Simulation summary

r²SCAN+rVV10 predicts that wurtzite-structure Al0.75Sc0.25N containing 8.33 at.% zinc and 8.33 at.% zirconium relative to total cations (stress-free, one quasi-random Al28Sc12Zr4Zn4N48 cell, uniform polarization reversal through the layered hexagonal structure) (remark: not checked against measurements) has an energy barrier to polarisation reversal, ΔEb of 80.8 meV per formula unit, a ΔE between final and initial polarization states, E_final − E_initial, with dopants kept on their original sites of 5.2 meV per formula unit and a Ps along c (ΔP/2) of 107.9 μC/cm2.

r²SCAN on HSE06 geometries gives a Ca_Sn center in rutile SnO2 (space group P42/mnm, No. 136) (charge -1, spin 1/2, about Cs symmetry, nucleus: Sn with 6 O at 2.05 to 2.07 Å, 4.72 Å from the atom with the most spin, mean of 2 alike) (remark: the isotropic part lacks core polarization) an isotropic ¹¹⁹Sn hyperfine coupling constant A_iso of 28.3 MHz and an A_dip(¹¹⁹Sn) (A∥ = A_iso + 2A_dip) of -0.61 MHz.

r²SCAN+rVV10 with HSE06 band edges predicts that a Nb_Zn center in ZnTe (space group F-43m, No. 216) (remark: spin-orbit coupling matters here, and is left out; less sure for a partly filled d or f shell; a charge may not be stable) has an ε(0/−) − Ev of 2.28 eV and an Ec − ε(0/−) of 0.04 eV.

ωB97X-D3(BJ) gives the gas-phase abstraction Rh(C2H4)2(acac) + NH2 → Rh(CH3C(O)CHC(CH2)O)(C2H4)2 + NH3 (acac: acetylacetonate) a ΔS‡(298 K, 1 bar) relative to separated reactants on the doublet surface of -133.3 J/(mol K) and a ZPE correction to the doublet barrier height measured from the isolated reactants of -2.2 kJ/mol.

harmonic transition-state theory on r²SCAN+rVV10//rev-vdW-DF2 predicts that the dissociation of adsorbed MoF5 into adsorbed MoF4 and F on Zn-precovered Mo(110) (14.3 Zn atoms per nm²) (1.12 nm² cell) (remark: the same calculation in rev-vdW-DF2 missed its lab check on clean surfaces' barriers; the barrier may be too high, as the path starts above the reactants' lowest state; may be too fast, as any rise to the separated fragments isn't counted) has a lg(k_fwd/s⁻¹) at 200 °C of 8.6, a lg(k_fwd/s⁻¹) at 300 °C of 9.5, a lg(k_fwd/s⁻¹) at 400 °C of 10.1 and a log10 γ at 300 °C, γ = reaction probability per gas-surface collision of 0.0.

HSE06 on r²SCAN geometries predicts that an In atom (neighbours O at 2.07, 2.15, 2.18, 2.19, 2.22 and 2.24 Å; nearest metal Zn at 3.02 Å; 3.31 Å from the defect) at an O vacancy with one H 4.1 Å away (charge 0; as H on metal; the missing O was bonded to 1 In, 1 Ga and 1 Zn; the metals nearest to the vacant site are In at 2.2 Å, Zn at 2.3 Å, In at 2.5 Å, Zn at 2.5 Å and Zn at 3.2 Å) in InGaZnO4 quenched into the amorphous state at 3 K ps⁻¹ (remark: a learned potential made the glass; the structure isn't a minimum in HSE06; it may ionize in a larger cell; this form is never the stable one in HSE06) has an integrated s spin density within the atom's PAW sphere of 0.006 electrons, a p spin population ρp inside the atom's PAW sphere of 0.002 electrons and a l = 2 spin population in the atom's PAW augmentation sphere of 0.000 electrons.

DFT (r2SCAN) predicts that a Ga atom (with a share of the trapped electrons; neighbours O at 1.94, 1.94 and 2.08 Å; nearest metal Ga at 2.37 Å; 0.96 Å from the defect) at an O vacancy (charge 0; the missing O was bonded to 2 Ga and 1 Zn; nearest metals Ga at 1.0 Å, Ga at 2.0 Å, Zn at 2.4 Å, Zn at 3.1 Å and Zn at 3.6 Å) in amorphous oxide with a metal composition of In:Ga:Zn = 1:3:6 (remark: a learned potential made the glass) has a change in s-orbital occupation in the atomic sphere relative to the same atom in the defect-free structure of 0.13.

r²SCAN on r²SCAN+rVV10 geometries gives an O atom (bonded to C and Al; accepting an H bond from N) of intact adsorbed AlMe2(OiPr) on (0001) face of beta-Si3N4 with surface densities of 6.0 nm⁻² F and 6.0 nm⁻² NH (coverage 0.67 per nm²) (remark: at best metastable, as a reacted form is lower) a ground-state QTAIM charge of O of -1.40 e, an O Bader charge (core-hole state, incl. hole charge) of -0.79 e and a ΔN_Bader of the adsorbate (core-hole state minus ground state, overestimates charge transfer) of 0.07.

DFT (r2SCAN) predicts that Co on O's site in IrO2 (space group P42/mnm) (rich limits set by the pure elements or spontaneous vacancies, ignoring other compounds) (remark: not checked against measurements) has a defect formation energy of dissolved Co, Ir-rich chemical potentials, bulk Co reference of 3.12 eV and a defect formation energy of dissolved Co, O-rich chemical potentials, bulk Co reference of 4.55 eV.

PBE0-D3(BJ) on r²SCAN+rVV10 geometries gives the reaction Hf-O + HCl → Hf-Cl + H-O of one molecule with one Hf-O bond in amorphous Hf2Si2O5N2 (at one 2.24 Å bond picked for a low transition state, with the attacked Hf bonded to 3 O and 2 N, and the leaving O to 1 Si and 2 Hf at angles of 110° and 112° to the bond) (remark: the same calculation in r2SCAN+rVV10 missed its lab check on reaction energies; a learned potential made the glass; other bonds change too; the search is unsure in glasses with a metal; the molecule falls apart with no barrier; the attacked bond doesn't fully break; includes a lasting rearrangement of the glass) a ΔrE relative to the infinitely separated molecule and glass, negative if exoergic of -0.71 eV.

RPBE predicts that a single P adatom on W(110) (remark: not checked against measurements) has an adsorption energy relative to the free atom (negative = bound) of -5.590 eV.

binary-encounter-Bethe (BEB) theory on G0W0 levels//ωB97X-D3(BJ) gives gaseous FeI2(CO) (name: carbonyldiiodoiron) (remark: not checked against measurements) an electron-impact ionisation rate coefficient for Maxwellian electrons at kT = 2 eV of 8.9e-16 m³/s, an electron-impact ionisation rate coefficient for Maxwellian electrons at kT = 3 eV of 6.2e-15 m³/s, an electron-impact ionisation rate coefficient for Maxwellian electrons at kT = 5 eV of 3.4e-14 m³/s and an electron-impact ionisation rate coefficient for Maxwellian electrons at kT = 10 eV of 1.5e-13 m³/s.